Calculated properties

Compound; Space group; Case; Method; Remark; Result
yttrium tin sulfide (Y2SnS); I41/amd; -; HSE06 hybrid DFT; -; ΔEf -1.5 eV atom⁻¹
Ba2PtPd3Ga4 intermetallic; C222; lithium-on-gallium substitution (Li_Ga) (site 2 of 3), 1 of 12 replaced; DFT (PBEsol); -; "lattice parameter a 6.292 Å; b 6.284 Å; c 10.40 Å; average distance from the impurity site to the 4 nearest atoms 2.676 Å; relative variation of the volume per atom 0.070 %"
niobium vanadium nitride (Nb4VN5); P-6m2; -; HSE03; -; electronic DOS in a window of about ±0.4 eV centered on the Fermi energy 0.085 states/eV per atom
ordered LaP0.8Sb0.2; C2/m; -; r2SCAN meta-GGA; -; "lattice parameter a 14.47 Å; b 4.353 Å; c 10.71 Å; density 5.319 g/cm³; average nearest-neighbor distance ⟨dNN⟩ 3.026 Å; angle between the a and c axes of the conventional cell 119.5 °"
ZrGe2O6; P-31m; -; r2SCAN meta-GGA; doubtful; electron effective mass 0.91 m_0
BaH2Cu3V2O10; C2/m; neutral vacancy on the copper sublattice (v_Cu) (2-fold site), 36-atom supercell; r2SCAN+D3(BJ)-ATM; not the ground state; "total spin moment ms of the cell 7 μB; largest local magnetic moment (spin contribution) 0.885 μB"
V2MoFe intermetallic; P4/mmm; neutral vanadium-on-iron antisite defect, 32-atom supercell; r2SCAN meta-GGA; -; "average nearest-neighbor outward relaxation at the defect site 0.016 Å; maximum host-atom displacement Δr_max 0.036 Å"
beta-Ti3Au; Pm-3n; nickel-on-titanium substitution (Ni_Ti), 1 of 24 replaced; r2SCAN meta-GGA; -; electronic DOS in a window of about ±0.4 eV centered on the Fermi energy 0.964 states/eV per atom
OsAl intermetallic; Pm-3m; (110) surface plane, d_slab = 10.6 Å; optB88-vdW; -; electronic DOS in a window of about ±0.2 eV centered on the Fermi energy 0.921 states/eV per atom
Fe8Co intermetallic; I4/mmm; -; r2SCAN meta-GGA; doubtful: it includes the strain energy of another functional's geometry; ΔEf 0.0 eV atom⁻¹
Sc4GeO8; C2/m; (100) surface plane, d_slab = 5.0 Å; HSEsol; -; electron affinity (EA) 2.9 eV
Mg3RhAg2 intermetallic; P4/mmm; -; PBEsol+DMFT; -; "long-time d-shell moment in the paramagnet (maximum over sites) 0.030 μB; max. instantaneous d moment 0.943 μB; quasi-particle mass in units of the bare band mass 1.028"
pseudobrookite MgTi2O5; -; tungsten-on-magnesium substitution (W_Mg), 1 of 6 replaced; HSE06 hybrid DFT; doubtful: it includes the strain energy of another functional's geometry; substitution energy E_sub 5.5 eV
bismuth telluride (Bi10Te3); R-3m; neutral bismuth-on-tellurium antisite defect (Bi_Te) (6-fold site), supercell of 52 atoms, under bismuth-rich conditions; r2SCAN+D3(BJ); -; E_form 0.3 eV
Cs2IrClBr5; I4mm; neutral vacancy on the cesium sublattice (V_Cs), 36-atom supercell; optB86b-vdW; -; "electronic DOS in a window of about ±0.4 eV centered on the Fermi energy 0.753 states/eV per atom; spin polarization around the Fermi energy -34.57 %; largest local magnetic moment (spin contribution) 0.738 μB"
titanium tantalum germanide (TiTa2Ge2); P4/mbm; -; PET-MAD-S 1.6 (machine-learned potential); -; "c44 104.3 GPa; VRH Poisson's ratio 0.242; isotropic aggregate VP 5.029 km/s; S-wave velocity of the polycrystalline material 2.935 km/s; Debye temperature ΘD from the average sound velocity 382.8 K"
ordered Cd0.25Hg0.75Te; R3m; neutral vacancy on the mercury sublattice (V_Hg) (site 1 of 3), 32-atom simulation cell, with respect to the elemental phases; DFT (PBEsol); doubtful; E_form 1.6 eV
zinc cadmium tin oxide (ZnCdSn2O6); R32; -; PBEsol+U; doubtful: the cell and its end members may not have kept one structure; energy of mixing ΔE_mix (reference states: CdSnO3 and ZnSnO3, both in space group R-3c) 32.66 meV atom⁻¹
BaCaZn intermetallic; P4/nmm; -; DFT (PBEsol); -; atomic volume 34 Å³ per atom
Y2CoSi2; C2/m; (010) surface, 6.1 Å film; r2SCAN meta-GGA; -; WF 3.7 eV
KNa3H4S4; P1; -; HSE06 hybrid DFT; -; "optical absorption threshold at 10 per micron 5.497 eV; reflectivity R(λ = 589 nm) 6.258 %; real part of the complex refractive index at 589 nm 1.667; extinction coefficient at 589 nm 0.000; real part of the complex refractive index at 193 nm 2.245; extinction coefficient at 193 nm 0.340"
Sn2TiO4; P42/mbc; Sc substituting for Sn, 1 in 8; DFT (PBEsol); doubtful; "total spin moment ms of the cell 0.269 μB; largest local magnetic moment (spin contribution) 0.074 μB"
Cd2SPo; I-42d; -; PET-MAD-S 1.6 (machine-learned potential); -; ΔEf -0.6 eV atom⁻¹
Zr2PtSi2Ge; Pmn21; -; DFT (PBEsol); -; "electronic DOS in a window of about ±0.4 eV centered on the Fermi energy 0.360 states/eV per atom; GH 68.05 GPa; E_Hill 178.9 GPa; VRH Poisson's ratio 0.315; isotropic aggregate VP 5.427 km/s; S-wave velocity of the polycrystalline material 2.823 km/s"